Simulation summary

With r2SCAN, we obtain for Ag2MgGeS4 (Pmn21) a non-polar reference's energy above the crystal of 172 meV/atom.
With r2SCAN, we obtain for hexagonal lithium iodate a non-polar reference's energy above the crystal of 301 meV/atom.
With r²SCAN+rVV10, we obtain for GaPSe2S2 (C2) a non-polar reference's energy above the crystal of 460 meV/atom.
With r2SCAN, we obtain for orthorhombic BaO₃ (No. 41) a non-polar reference's energy above the crystal of 745 meV/atom.
With r2SCAN, we obtain for rhombohedral BiZnO₃ (No. 146) a non-polar reference's energy above the crystal of 57.8 meV/atom.
Calculations on Hg2BeTe3 (Cmc21) with r²SCAN+rVV10 yield a non-polar reference's energy above the crystal of 202 meV/atom.
With r²SCAN+rVV10, we obtain for plumboselite (Pb₃O₂(SeO₃)) a non-polar reference's energy above the crystal of 234 meV/atom.
With r²SCAN+rVV10, we obtain for orthorhombic Sr₃P₄ (No. 43) a non-polar reference's energy above the crystal of 268 meV/atom.
Calculations on trigonal ordered Hg₀.₂Cd₀.₈Se (No. 156) with r²SCAN+rVV10 yield a non-polar reference's energy above the crystal of 91.2 meV/atom.
Calculations on hexagonal aluminum iodate (No. 173) with r2SCAN yield a non-polar reference's energy above the crystal of 467 meV/atom.
With r²SCAN+rVV10, we obtain for AgIn2SbTe2 (Cmc21) a non-polar reference's energy above the crystal of 116 meV/atom.
Calculations on orthorhombic Ca₃P₄ (No. 43) with r2SCAN yield a non-polar reference's energy above the crystal of 211 meV/atom.
Calculations on tetragonal Ba₂Se₃ (No. 109) with r²SCAN+rVV10 yield a non-polar reference's energy above the crystal of 86.1 meV/atom.
With r2SCAN, we obtain for trigonal BaGaSnH (No. 156) a non-polar reference's energy above the crystal of 120 meV/atom.
With r2SCAN, we obtain for Bi2CuScS5 (Cmc21) a non-polar reference's energy above the crystal of 121 meV/atom.
Calculations on trigonal ordered CdTe₀.₂Se₀.₈ (No. 156) with r²SCAN+rVV10 yield a non-polar reference's energy above the crystal of 99.0 meV/atom.